Computed values

hexagonal NdNiPdAl3 (P6_3/mmc), biaxial ε_∥ = -1%, (0001) plane by SevenNet-0 (machine-learned potential) => ΔE vs. the undeformed cell 1.978 meV atom⁻¹, mean in-plane stress (negative in compression) -1.854 GPa
rhombohedral LuAgPF (R3m) by PET-MAD-S 1.6 (machine-learned potential) => E_f -1.72 eV atom⁻¹
monoclinic NaNiTe2 (C2/c) by PBE (remark: doubtful: it includes the strain energy of another functional's geometry) => E_f -0.34 eV atom⁻¹
monoclinic Zr2V2WRe (C2/m), [010]–[100] shear strain: +1.5% by PBEsol => mean NN distance 2.741 Å, shortest V nearest-neighbour distance 2.581 Å, longest V–neighbour distance in the first coordination sphere 2.629 Å
rhombohedral ScAgS2 (R3m) by MS2 => calculated electronic band gap 1.45 eV
Fe3HgC (Pm-3m) by LDA (remark: doubtful) => E_f 0.09 eV atom⁻¹
monoclinic TaNbCN (Pm), uniaxial strain ∥ [100]: -3% by LAK => average DOS within approximately ±0.2 eV of the Fermi level 0.548 states/eV per atom
tetragonal LiScO2 (lithium scandate) (P4_12_12) by rigid-ion Morse (force field) => lowest zone-center optical phonon frequency (negative if imaginary) 45.83 1/cm